First-principles data

## BiIn$_{2}$Sr(100) slab [No. 59], 9.7 Å thin film
DFT (LDA) results
D(E) averaged from about 0.2 eV below to about 0.2 eV above E$_{F}$: 0.358 states/eV per atom

## MgV2Ir3 [P4/mmm], (101) surface, 8.2 Å film
BLYP results
D(E) averaged from about 0.2 eV below to about 0.2 eV above E$_{F}$: 0.861 states/eV per atom

## In$_{2}$CuPd$_{3}$(110) slab [No. 123], 6.9 Å thin film
DFT-r2SCAN results
remark: doubtful
D(E) averaged from about 0.2 eV below to about 0.2 eV above E$_{F}$: 0.296 states/eV per atom

## Ru$_{6}$ZrSc$_{5}$(001) slab [No. 71], 6.7 Å thin film
HISS results
D(E) averaged from about 0.2 eV below to about 0.2 eV above E$_{F}$: 0.723 states/eV per atom

## ScTiAg4 [P4/mmm], (101) surface, 12.8 Å film
DFT-r2SCAN results
D(E) averaged from about 0.2 eV below to about 0.2 eV above E$_{F}$: 0.439 states/eV per atom
spin polarization near E$_{F}$: 9.59 %
maximum site-projected spin moment: 1.378 μB

## Zr6AlAs2 [P-62m], (10-10) surface, 6.3 Å film
DFT-r2SCAN results
D(E) averaged from about 0.2 eV below to about 0.2 eV above E$_{F}$: 1.279 states/eV per atom

## RhIr$_{4}$Nb$_{5}$(101) slab [No. 123], 5.6 Å thin film
optB88-vdW results
D(E) averaged from about 0.2 eV below to about 0.2 eV above E$_{F}$: 0.981 states/eV per atom

## AlZn$_{2}$Pt$_{5}$(100) slab [No. 55], 8.1 Å thin film
DFT-HSE06 results
D(E) averaged from about 0.2 eV below to about 0.2 eV above E$_{F}$: 0.304 states/eV per atom

## AuLaN(100) slab [No. 129], 9.1 Å thin film
DFT-HSE06 results
D(E) averaged from about 0.2 eV below to about 0.2 eV above E$_{F}$: 0.144 states/eV per atom

## Ga$_{2}$Ni$_{8}$Sb, slab model of the (001) surface, ~11 Å thick, indexed on the ordered crystal's axes, outermost Ni replaced by Pt
DFT-HSE06 results
D(E) averaged from about 0.2 eV below to about 0.2 eV above E$_{F}$: 0.451 states/eV per atom

## Sn$_{6}$Cu$_{5}$Co(11$\bar{2}$0) slab [No. 148], 7.0 Å thin film
DFT-HSE06 results
D(E) averaged from about 0.2 eV below to about 0.2 eV above E$_{F}$: 0.431 states/eV per atom

## Zn$_{2}$AuMg(100) slab [No. 119], 10.1 Å thin film
HSEsol+SOC results
D(E) averaged from about 0.2 eV below to about 0.2 eV above E$_{F}$: 0.271 states/eV per atom

## Al$_{2}$Ni$_{3}$Co$_{2}$(110) slab [No. 12], 9.8 Å thin film
DFT-r2SCAN results
D(E) averaged from about 0.2 eV below to about 0.2 eV above E$_{F}$: 0.723 states/eV per atom
spin polarization near E$_{F}$: -48.48 %
maximum site-projected spin moment: 1.819 μB

## D03 WTa$_{3}$(110) slab [No. 225], 6.9 Å thin film
DFT-HSE06 results
D(E) averaged from about 0.2 eV below to about 0.2 eV above E$_{F}$: 0.953 states/eV per atom

## IrCo4 [I4/mmm], (101) surface, 7.6 Å film
DFT-r2SCAN results
D(E) averaged from about 0.2 eV below to about 0.2 eV above E$_{F}$: 1.028 states/eV per atom
spin polarization near E$_{F}$: -53.44 %
maximum site-projected spin moment: 1.994 μB

## CoHf$_{3}$Ge$_{2}$(001) slab [No. 62], 5.1 Å thin film
DFT-r2SCAN results
D(E) averaged from about 0.2 eV below to about 0.2 eV above E$_{F}$: 0.788 states/eV per atom

## PtIr(100) slab [No. 129], 9.6 Å thin film
vdW-DF results
D(E) averaged from about 0.2 eV below to about 0.2 eV above E$_{F}$: 1.472 states/eV per atom

## Ga$_{2}$PdIrSr(100) slab [No. 129], 4.3 Å thin film
DFT-PBEsol results
remark: doubtful
D(E) averaged from about 0.2 eV below to about 0.2 eV above E$_{F}$: 0.487 states/eV per atom

## HfNbMnCo [F-43m], (110) surface, 8.7 Å film
DFT-PBEsol results
D(E) averaged from about 0.2 eV below to about 0.2 eV above E$_{F}$: 0.907 states/eV per atom
spin polarization near E$_{F}$: -3.96 %
maximum site-projected spin moment: 0.654 μB

## AgBa$_{2}$, slab model of the (100) surface, roughly 12 angstroms thick
DFT-PBEsol results
D(E) averaged from about 0.2 eV below to about 0.2 eV above E$_{F}$: 0.966 states/eV per atom

## Rh$_{2}$CaGe$_{2}$(100) slab [No. 139], 8.2 Å thin film
DFT-r2SCAN results
D(E) averaged from about 0.2 eV below to about 0.2 eV above E$_{F}$: 0.389 states/eV per atom

## BaAg2Al [R-3m], (10-10) surface, 7.9 Å film
DFT-r2SCAN results
D(E) averaged from about 0.2 eV below to about 0.2 eV above E$_{F}$: 0.604 states/eV per atom

## FeCr$_{4}$Nb$_{5}$(110) slab [No. 123], 4.3 Å thin film
HSE03 results
D(E) averaged from about 0.2 eV below to about 0.2 eV above E$_{F}$: 0.620 states/eV per atom
spin polarization near E$_{F}$: 9.10 %
maximum site-projected spin moment: 3.061 μB

## Ga$_{2}$CoTi(001) slab [No. 63], 9.2 Å thin film
TM results
D(E) averaged from about 0.2 eV below to about 0.2 eV above E$_{F}$: 0.458 states/eV per atom

## SnAg$_{2}$Y$_{2}$(100) slab [No. 127], 7.6 Å thin film
DFT-r2SCAN results
remark: doubtful
D(E) averaged from about 0.2 eV below to about 0.2 eV above E$_{F}$: 0.788 states/eV per atom

## SnRh$_{6}$Mg$_{5}$(010) slab [No. 65], 19.7 Å thin film
vdW-DF-cx results
remark: doubtful
D(E) averaged from about 0.2 eV below to about 0.2 eV above E$_{F}$: 0.504 states/eV per atom

## CoNb(010) slab [No. 62], 7.9 Å thin film
DFT-r2SCAN results
D(E) averaged from about 0.2 eV below to about 0.2 eV above E$_{F}$: 0.971 states/eV per atom

## PdLaGeN(100) slab [No. 129], 5.9 Å thin film
r²SCAN+SOC results
D(E) averaged from about 0.2 eV below to about 0.2 eV above E$_{F}$: 0.426 states/eV per atom

## Fe7Co2 [P-3m1], (10-10) surface, 13.7 Å film
HSE03 results
D(E) averaged from about 0.2 eV below to about 0.2 eV above E$_{F}$: 0.306 states/eV per atom
spin polarization near E$_{F}$: -49.11 %
maximum site-projected spin moment: 3.243 μB

## Nb$_{2}$TiGe$_{6}$(001) slab [No. 21], 6.8 Å thin film
DFT-PBEsol results
D(E) averaged from about 0.2 eV below to about 0.2 eV above E$_{F}$: 1.036 states/eV per atom

## Ni$_{2}$CoMo$_{3}$Si$_{3}$(010) slab [No. 44], 4.0 Å thin film
MS-B86bl results
D(E) averaged from about 0.2 eV below to about 0.2 eV above E$_{F}$: 0.614 states/eV per atom

## Pt$_{2}$ZrSr, slab model of the (110) surface, ca. 10 Å thick, in the ordered crystal's own setting
DFT-PBEsol results
D(E) averaged from about 0.2 eV below to about 0.2 eV above E$_{F}$: 0.612 states/eV per atom